Ru(0001) with 1 ML of H in fcc sites, N atom (in C16H40N4Ta, which has no bond to the surface; bonded to C and Ta) of reacted Ta(NtBu)(NEt2)3 (turned into C16H40N4Ta (with H from the slab, with no bond to the surface)), 0.63 nm⁻² coverage by r²SCAN ΔSCF on r²SCAN+rVV10 geometries (remark: not checked against measurements; other products may be lower) -> initial-state part of the N 1s shift (relative to N bonded to C and Ta in gaseous Ta(NtBu)(NEt2)3, after adding the adsorbate-free surface's work function) 2.43 eV
Ni(tmeda)Cl2 adsorbed on Al-terminated NiAl(100), tmeda: tetramethylethylenediamine by detailed balance with unit sticking on r²SCAN+rVV10//rev-vdW-DF2 (remark: the same calculation in rev-vdW-DF2 missed its lab check on binding energies; may be bound too weakly, as this method favours another spin; some starts fell apart, so it may be short-lived) -> log10(kd/s⁻¹) for desorption at 200 °C -33.4, log10(kd/s⁻¹) for desorption at 300 °C -24.5, log10(kd/s⁻¹) for desorption at 400 °C -18.3
amorphous In2O3, O atom (bonded to 4 In; 2.79 Å from the defect) at interstitial H (charge -1; as H on metal; nearest metals In at 2.0 Å, In at 2.1 Å, In at 2.4 Å, In at 2.8 Å and In at 3.3 Å) by HSE06 on r²SCAN geometries (remark: such values missed their lab check; a learned potential made the glass; usually not the lowest form at this charge) -> ¹⁷O C_Q 1.59 MHz
monoclinic HfO2(010) between Pt(111) electrodes, Hf atom (bonded to 4 O at 1.97 to 2.08 Å, 1 Pt at 2.67 Å and 1 N at 2.74 Å; bonded to the added N; 2.5 Å into the monoclinic HfO2(010) from the electrode's outer plane) at interstitial N (1.2 Å outside the electrode's outer plane) in a stack by LAK ΔSCF on r²SCAN geometries (remark: atoms' shifts narrowly missed their lab check; one small model of the interface; the shift's zero is unsure by a few tenths of an eV; the frozen core made Hf's shifts 21% too large in test molecules) -> Hf 4f binding energy minus its mean over atoms 3 to 5.5 Å from the metal in monoclinic HfO2(010) without the defect -0.46 eV
non-crystalline In-Ga oxide of metal composition In:Ga = 1:2, Ga atom (bonded to 4 O; 3.34 Å from the defect) at an O vacancy holding one H (charge -1; as H on metal; the missing O was bonded to 1 In and 3 Ga; nearest metals Ga at 1.4 Å, Ga at 2.0 Å, Ga at 2.3 Å, In at 3.1 Å and Ga at 3.3 Å) by HSE06 on r²SCAN geometries (remark: such values missed their lab check; a learned potential made the glass; metals trap two of the electrons, and in HSE06 such forms are almost never as stable as charge +1) -> ⁷¹Ga QCC (C_Q) 21.9 MHz
a-ZrO2, reaction Zr-O + CH3OH → Zr-OCH3 + H-O of one molecule with one Zr-O bond, site picked for a low product: 2.18 Å bond, attacked Zr coordinated by 6 O, leaving O coordinated by 4 Zr at 100°, 103°, 106° to the bond by transition-state theory on r²SCAN+rVV10 (remark: not checked against measurements; a learned potential made the glass; other bonds change too; may be several orders of magnitude too high; the search is unsure in glasses with a metal; the attacked bond doesn't fully break; no tunnelling or back reaction) -> intrinsic rate constant at 25 °C with the molecule in place at the bond (log10 of the value in s⁻¹) -9.4, log₁₀ of the pseudo-first-order rate constant per bond in s⁻¹, in equilibrium with gas at 1 bar and 25 °C -25.5
NiSi2 in Fm-3m, cobalt incorporated on the silicon sublattice, Δμi ≤ 0 and vacancy E_f ≥ 0 as the only bounds on the rich limits, no limits from other compounds by optB86b-vdW on r²SCAN geometries (remark: not checked against measurements) -> defect formation energy of dissolved Co, Ni-rich chemical potentials, bulk Co reference -0.67 eV, defect formation energy of dissolved Co, Si-rich chemical potentials, bulk Co reference -0.18 eV
amorphous La2Si2O7, reaction Si-O + H2 → Si-H + H-O of one molecule with one Si-O bond, at one 1.61 Å bond picked as typical, with the attacked Si bonded to 4 O, and the leaving O to 1 Si and 2 La at angles of 100° and 143° to the bond by rev-vdW-DF2 on r²SCAN+rVV10 geometries (remark: the same calculation in r2SCAN+rVV10 missed its lab check on reaction energies; a learned potential made the glass; other bonds change too; the search is unsure in glasses with a metal; the attacked bond doesn't fully break) -> product-state energy with the free molecule plus empty glass as the zero of energy (negative = more stable) 1.01 eV
polar orthorhombic (Pca21) HfO2 with Ce on 6.25% of the cation sites, clamped to the polar phase's (001) plane at +1% biaxial strain, in its own lowest orientation, one quasi-random Hf30Ce2O64 cell by r2SCAN meta-GGA (remark: not checked against measurements) -> calculated energy band gap (counting any defect levels) 2.3 eV
A-La2O3, vanadium incorporated on the lanthanum sublattice, total spin moment of 0 μB in the +2 charge state and 1 μB in the +1 charge state by r2SCAN meta-GGA -> mass-weighted displacement ΔQ between charge states +2 and +1 2.90 amu^½ Å, max. atomic displacement, +2/+1 0.18 Å
a-In–Ga–Zn–O with cation ratio In:Ga:Zn = 1:4:1, Ga atom (bonded to 4 O; 2.78 Å from the defect) at an O vacancy holding two H (charge 0; as two H on metals; the missing O was bonded to 1 In, 1 Ga and 1 Zn; nearest metals Zn at 2.1 Å, Ga at 2.2 Å, In at 2.6 Å, Ga at 2.8 Å and Zn at 3.1 Å) by r2SCAN meta-GGA (remark: not checked against measurements; a learned potential made the glass; with the core hole its sign may differ) -> initial-state Ga 1s core-level binding energy shift relative to the Ga average in the defect-free film 0.01 eV, Ga 1s binding energy shift without final-state effects, relative to the same atom in the absence of the defect 0.11 eV
LaCl3(10-10), reaction La(OCH3)2* + Cl* → La vacancy + LaCl(OCH3)2(g) at a top La atom (originally bonded to 8 Cl), 1.96 nm² cell by HSE06-D3(BJ)//r²SCAN+rVV10 (remark: not checked against measurements) -> E_des of the etch product 4.99 eV
monoclinic-phase HfO2 (-111), bare prior to replacing O with 2 F (5.3 per square nanometre), recoil ejection of HfF4 from the surface, outward-normal kick to the whole HfF4 group incl. shared ligands, 3 Hf-O, 1 Hf-F and 4 F-Hf bonds to the surface, Hf 1.86 Å below the highest atom, 1.31 nm² cell, 0 K by r²SCAN molecular dynamics (remark: not checked against measurements; may be off, as the trajectory didn't conserve energy well) -> estimated kinetic energy of outward center-of-mass motion of escaped HfF3 for a recoil of 15.76 eV 0.38 eV
extra carbon atom in an interstitial position near the SiO2/SiC(11-20) boundary (4H polytype), 0.7 Å into the amorphous SiO2 from interface 2, bonded to 1 C + 1 O at charge +2, bonded to 1 O + 2 Si at charge -2, Fermi level at the VBM of 4H-SiC, against graphite by HSE06 hybrid DFT (remark: one site in one model; includes a wider rearrangement of the stack; the defect moves or rebonds away from this site; its depth differs with its charge; not checked against measurements) -> defect formation energy in charge state -2 9.27 eV
Si(100)-(2×1) with one OH and one H coadsorbed on each dimer in a non-alternating arrangement along the row, surface O atom (bonded to H and Si, and to B of the adsorbate; donating an H bond to O; level with the adsorbate-free surface's top heavy atom) beside intact adsorbed BMe3, 0.85 nm⁻² coverage by r²SCAN+rVV10 (remark: the surface is metastable, as it has a lower form) -> bond length d(O-H) 0.97 Å, bond length d(O-Si) 1.71 Å, O–B(ads) bond length 1.76 Å, H-to-acceptor separation in the H bond donated to oxygen 2.11 Å
HCl(ad) → Cl(ad) + H(ad) on the Si-terminated NbSi2(10-12) slab pre-dosed with 13.7 F per nm², surface cell area 1.53 nm² by harmonic transition-state theory on RPBE//rev-vdW-DF2 (remark: the surface itself rearranges; the layer rearranges into a higher form than its reference, and a lower one may exist; may include a further rebuilding of the surface; any barrier to entering the layer is left out) -> log10 γ (reaction probability per gas-phase collision with the surface, no blocking by the layer, 300 °C) -8.9
Pd2Si in P-62m, zinc incorporated on the palladium sublattice, lowest-energy inequivalent site by r2SCAN meta-GGA -> q_Bader(Zn) 0.54 e, atomic magnetic moment of zinc 0 Bohr magnetons, relaxation volume ΔV_rel 1.1 Å³, minimum Zn-Si distance 2.66 Å, minimum Zn-Pd distance 2.68 Å
ordered Hf0.5Zr0.5O2 in Pc, pair made of carbon incorporated on the oxygen sublattice and scandium incorporated on the hafnium sublattice, atomically ordered alloy, global-minimum geometry for each charge state q by r2SCAN meta-GGA (remark: not checked against measurements) -> lowest principal elastic dipole moment at charge -1 and EF = Ev (positive sign: defect expands the lattice) -1.5 eV, intermediate principal value of the elastic dipole tensor (positive = expansive) for charge state -1, Fermi level at the VBM 15.2 eV, most positive principal value of the elastic dipole tensor for charge state -1, Fermi level pinned at the VBM (positive for an expansive defect) 16.7 eV
MoO2I2 adsorbed on Mo(110) precovered with 10.7 CO per nm², 1.12 nm² cell by rev-vdW-DF2 (remark: the layer rearranges into a higher form than its reference, and a lower one may exist) -> sum of net atomic Bader charges over the adsorbate -1.18 e, work function shift upon adsorption -0.20 eV, upper end of the adsorbate's harmonic vibrational spectrum 537 cm^-1
amorphous InGaZnO4 with 6.9 OH per nm², reaction O-H* + HfCp(NMe2)3 → O-Hf(C5H5)(NMe2)2* + HNMe2 (first ligand exchange), 1.16 nm² cell by HSE06-D3(BJ)//r²SCAN+rVV10 (remark: one patch of a glass that a learned potential made) -> lowest unoccupied energy level of the product slab with respect to vacuum, without any gaseous by-product -3.36 eV
ZrSSe over SnSe2 (S, Zr and Se planes from the bottom up) under AbC AcB-to-AbC BaC sliding, site letters run upward, cations lowercase and anions uppercase, layers constrained to equal in-plane lattice constants by rev-vdW-DF2 (remark: not checked against measurements) -> lattice parameter 3.772 Å, change in electrostatic potential difference across the slab (vacuum above minus vacuum below) -11.9 mV, switchable 2D polarisation (half the magnitude of the change in vertical dipole per unit area) 0.053 pC/m
Re_6 cluster on the clean AlN(10-10) surface, most stable cluster geometry obtained, surface reaction not included by DFT (PBEsol) (remark: the same calculation in r2SCAN+rVV10 missed its lab check; a larger cell may hold a lower, longer shape; the flat form isn't level) -> binding energy per atom relative to isolated adatoms (positive = bound) 2.91 eV, detachment energy of one atom to an isolated adatom 4.47 eV, ΔE per atom relative to bulk metal 2.47 eV, cohesive energy per atom of the adsorbed cluster, including its bonding to the surface, vs. free atoms (positive = bound) 6.32 eV, energy to split into supported clusters of 4 and 2 atoms 4.30 eV, energy to split into supported clusters of 3 and 3 atoms 5.15 eV
single zirconium adatom at an A-type step, with its square microfacet, on Os(0001) by transition-state theory on r²SCAN+rVV10 (remark: this method missed its lab check on barriers) -> hop frequency per pathway along the bottom of the step at 25 °C 2.9 s⁻¹, hop frequency per pathway along the bottom of the step at 100 °C 750 s⁻¹, hop frequency per pathway along the bottom of the step at 250 °C 430000 s⁻¹, hop frequency per pathway along the bottom of the step at 400 °C 1.5e+07 s⁻¹
β-Ga2O3 in C2/m, iron incorporated on the gallium sublattice, Ga octahedral site, q=+2, 3 unpaired spins by r²SCAN + T-matrix (remark: not checked against measurements; the defect's scattering is probably a little low; a charged defect's resonance can depend on the cell's size; leaves out scattering by the defect's spin or reorientation; the change in the bonds probably reaches beyond the atoms calculated) -> first (lowest) phonon-scattering resonance frequency, from phase shifts, whether sharp or broad 5.8 THz